a learned potential, on a structure that it relaxed and DFT didn't run on tetragonal La2ZnBi4 [P-4m2], partner: MgO(001), face: (0 0 1) finished: work of adhesion at the interface with MgO(001) by machine-learned force field (MLFF-optimised geometry, not DFT-optimised) = 0.38 J/m2